First-principles data

Ag3AsS4 in No. 31, W_Ag center (site 2 of 2), 1 out of 12; PBEsol; substitution energy E_sub: -0.7 eV